## RuAuZn2 (P4/mmm), neutral Zn vacancy, 32-atom cell, from the pure elements
r²SCAN+SOC results
remark: doubtful: it includes the strain energy of another functional's geometry
E_f: 2.24 eV

## BaSn4Sb2 (R-3m), neutral Sn vacancy (4-fold site), pure-element reservoirs, 28-atom supercell
HSE06 results
remark: doubtful: it includes the strain energy of another functional's geometry
E_f: -0.62 eV

## ordered In0.4Al0.6P (I-4m2), neutral In-on-Al antisite (site 2 of 2), pure-element reservoirs, 30-atom supercell
PBEsol results
E_f: 0.70 eV

## Rb2CuBr3 (Pnma), neutral Br vacancy (site 2 of 3), pure-element reservoirs, 48-atom supercell
MACE-MPA-0 (machine-learned potential) results
remark: doubtful: the cell, or its vacuum, may be too small for this result
E_f: 2.37 eV

## ScFe4Si2 (P42/mnm), neutral Fe-on-Si antisite, pure-element reservoirs, 28-atom supercell
PBEsol results
E_f: 2.31 eV

## GaAl6P3As4 (P-1), neutral Ga-on-As antisite (next to 4 Al and 2 Ga), pure-element reservoirs, 28-atom supercell
HSE06 results
remark: doubtful: it includes the strain energy of another functional's geometry
E_f: 0.61 eV

## CaHf3N4 (P63/mmc), neutral N interstitial, 48-atom cell, from the pure elements
HSE06 results
remark: doubtful: it includes the strain energy of another functional's geometry
E_f: 2.42 eV

## NiCu3 (I4/mmm), neutral H interstitial, 32-atom cell, Cu-rich
PBEsol results
E_f: -0.07 eV

## Zr4CuGa (I422), neutral Ga-on-Zr antisite, pure-element reservoirs, 24-atom supercell
r²SCAN+SOC results
remark: doubtful: it includes the strain energy of another functional's geometry
E_f: 0.24 eV

## La2AsSe (P4/mmm), neutral As vacancy, 32-atom cell, from the pure elements
PBEsol results
E_f: 3.69 eV

## Hf3VO8 (C2/m), neutral O vacancy (site 1 of 3), pure-element reservoirs, 36-atom supercell
HSE06 results
remark: doubtful: it includes the strain energy of another functional's geometry
E_f: 4.33 eV

## Sr2PdPt3Sb4 (P-4m2), neutral Pd-on-Sb antisite (site 3 of 3), pure-element reservoirs, 30-atom supercell
r²SCAN+SOC results
remark: doubtful: it includes the strain energy of another functional's geometry
E_f: 1.74 eV

## Hg3SeTe2 (P3m1), neutral Hg-on-Se antisite (site 2 of 2), pure-element reservoirs, 36-atom supercell
r²SCAN+D3(BJ)-ATM results
remark: doubtful: it includes the strain energy of another functional's geometry
E_f: 1.60 eV

## LiVF4 (Cmmm), neutral interstitial F, pure-element reservoirs, 24-atom supercell
optPBE-vdW results
remark: doubtful: it includes the strain energy of another functional's geometry
E_f: -1.49 eV

## In3GaS3Se3 (R3), neutral Ga vacancy, pure-element reservoirs, 40-atom supercell
rMS-RPBEl results
remark: doubtful: it includes the strain energy of another functional's geometry
E_f: 3.47 eV

## ordered In0.25Ga0.75S (R3m), neutral interstitial S, pure-element reservoirs, 32-atom supercell
vdW-DF-C09 results
remark: doubtful: it includes the strain energy of another functional's geometry
E_f: 1.65 eV

## SnGe2C (P-6m2), neutral Ge vacancy (next to 1 C), pure-element reservoirs, 32-atom supercell
r2SCAN results
E_f: 2.04 eV

## Ba2Mg4Sn3Sb (P-4m2), neutral interstitial Ba, pure-element reservoirs, 30-atom supercell
PET-OMAD-S (machine-learned potential) results
E_f: 2.36 eV

## SrLa2InN (P4/mmm), neutral N vacancy, pure-element reservoirs, 30-atom supercell
r²SCAN+D3(BJ)-ATM results
E_f: 3.59 eV

## ordered Ge3.5Si3.5C (Cm), neutral interstitial Si, pure-element reservoirs, 32-atom supercell
SevenNet-0 (machine-learned potential) results
E_f: 1.39 eV

## SnGe3Se8 (C2), neutral Ge vacancy (site 2 of 2), 36-atom cell, from the pure elements
HSE06 results
E_f: 2.52 eV

## La2RuPt3As4 (P-4m2), neutral La vacancy, 30-atom cell, from the pure elements
rev-vdW-DF2 results
remark: doubtful: it includes the strain energy of another functional's geometry
E_f: 4.45 eV

## Zr3Rh2AuAl3 (P-62m), neutral N interstitial, 27-atom cell, from the pure elements
PBEsol results
E_f: -1.05 eV

## ordered W0.75Mo0.25 (I4/mmm), neutral W vacancy (site 1 of 3), tungsten-rich, 32 atoms/cell
r2SCAN results
E_f: 3.65 eV